First-principles data

tetragonal Bi$_2$O$_9$SrTa$_2$ was studied in G0W0 from r²SCAN (with r²SCAN's spin-orbit coupling added), where its theoretical lowest direct energy gap at the G0W0 level including spin–orbit interaction equals 3.67 eV and its theoretical minimum direct gap minus fundamental gap from G0W0 with spin-orbit coupling equals 0.48 eV.